Simulation summary

[r2SCAN] Pt2Sn3Sr3 [C2/m]: bandwidth of hyperbolic dispersion = 0.00 eV, interband ε_2 averaged over 800–2500 nm = 33
[r2SCAN] Cu4KS3 [P4/mmm]: bandwidth of hyperbolic dispersion = 0.00 eV, interband ε_2 averaged over 800–2500 nm = 2.6
[r²SCAN+rVV10] Ca5OSb3 [I4/mcm]: bandwidth of hyperbolic dispersion = 0.53 eV, interband ε_2 averaged over 800–2500 nm = 1.3
[r2SCAN] Ta6Nb5Al [Immm]: bandwidth of hyperbolic dispersion = 0.00 eV, interband ε_2 averaged over 800–2500 nm = 78
[r2SCAN] AlPtSr [P4/nmm]: bandwidth of hyperbolic dispersion = 0.31 eV, interband ε_2 averaged over 800–2500 nm = 20
[r2SCAN] TiMo8 [I4/mmm]: bandwidth of hyperbolic dispersion = 0.00 eV, interband ε_2 averaged over 800–2500 nm = 42
[r2SCAN] Ca2Cu2Ge [C2/c]: bandwidth of hyperbolic dispersion = 0.00 eV, interband ε_2 averaged over 800–2500 nm = 38
[r2SCAN] AuCaIn6 [P4/mmm]: bandwidth of hyperbolic dispersion = 0.00 eV, interband ε_2 averaged over 800–2500 nm = 40
[r2SCAN] CoIr2La8Ni [Cmmm]: bandwidth of hyperbolic dispersion = 0.00 eV, interband ε_2 averaged over 800–2500 nm = 31
[r2SCAN] Mg14ScZn [P4/mmm]: bandwidth of hyperbolic dispersion = 0.00 eV, interband ε_2 averaged over 800–2500 nm = 85
[r2SCAN] Au3Ba2In4Sb [P-4m2]: bandwidth of hyperbolic dispersion = 0.00 eV, interband ε_2 averaged over 800–2500 nm = 44
[r2SCAN] Ga3PtY [I4mm]: bandwidth of hyperbolic dispersion = 0.00 eV, interband ε_2 averaged over 800–2500 nm = 36
[r²SCAN+rVV10] Ca4NTe2 [I4/mmm]: bandwidth of hyperbolic dispersion = 0.02 eV, interband ε_2 averaged over 800–2500 nm = 6.2
[r2SCAN] Ni2InGa5 [Immm]: bandwidth of hyperbolic dispersion = 0.00 eV, interband ε_2 averaged over 800–2500 nm = 51
[r2SCAN] AuNi2Sr2 [Immm]: bandwidth of hyperbolic dispersion = 0.00 eV, interband ε_2 averaged over 800–2500 nm = 28
[r2SCAN] Ga3GeSr2Zn4 [P-4m2]: bandwidth of hyperbolic dispersion = 0.00 eV, interband ε_2 averaged over 800–2500 nm = 28
[r2SCAN] CaZn9Al2 [I41/amd]: bandwidth of hyperbolic dispersion = 0.00 eV, interband ε_2 averaged over 800–2500 nm = 72
[r2SCAN] D022 NbPd3 [I4/mmm]: bandwidth of hyperbolic dispersion = 0.00 eV, interband ε_2 averaged over 800–2500 nm = 19
[r2SCAN] Al2SrZn3 [P6/mmm]: bandwidth of hyperbolic dispersion = 0.00 eV, interband ε_2 averaged over 800–2500 nm = 45
[r2SCAN] Pt3RuSc4 [P4/mmm]: bandwidth of hyperbolic dispersion = 0.00 eV, interband ε_2 averaged over 800–2500 nm = 26
[r2SCAN] CoFeIrNi [Pmmm]: bandwidth of hyperbolic dispersion = 0.00 eV, interband ε_2 averaged over 800–2500 nm = 36
[r2SCAN] MgPdZn6 [C2/m]: bandwidth of hyperbolic dispersion = 0.00 eV, interband ε_2 averaged over 800–2500 nm = 44
[r2SCAN] AgLa2Pt4Si3 [P-4m2]: bandwidth of hyperbolic dispersion = 0.00 eV, interband ε_2 averaged over 800–2500 nm = 32
[r2SCAN] Ca2Ga4PtZn3 [P-4m2]: bandwidth of hyperbolic dispersion = 0.00 eV, interband ε_2 averaged over 800–2500 nm = 32
[r2SCAN] Cu5Ga2Zn5 [R-3m]: bandwidth of hyperbolic dispersion = 0.00 eV, interband ε_2 averaged over 800–2500 nm = 24
[r2SCAN] Zn2Al3 [C2/m]: bandwidth of hyperbolic dispersion = 0.00 eV, interband ε_2 averaged over 800–2500 nm = 92
[r²SCAN+rVV10] AlSe2Sn [I4/mcm]: bandwidth of hyperbolic dispersion = 0.63 eV, interband ε_2 averaged over 800–2500 nm = 5.6
[r2SCAN] Ca2YCu2Al7 [R-3m]: bandwidth of hyperbolic dispersion = 0.00 eV, interband ε_2 averaged over 800–2500 nm = 40
[r2SCAN] Fe2Si2Yb [I4/mmm]: bandwidth of hyperbolic dispersion = 0.00 eV, interband ε_2 averaged over 800–2500 nm = 33
[r²SCAN+rVV10] As3SnTe4Y8 [R-3m]: bandwidth of hyperbolic dispersion = 0.00 eV, interband ε_2 averaged over 800–2500 nm = 3.2
[r2SCAN] PdRhSn2 [Pmc21]: bandwidth of hyperbolic dispersion = 0.00 eV, interband ε_2 averaged over 800–2500 nm = 30
[r2SCAN] La5TaN6 [C2/m]: bandwidth of hyperbolic dispersion = 0.00 eV, interband ε_2 averaged over 800–2500 nm = 6.9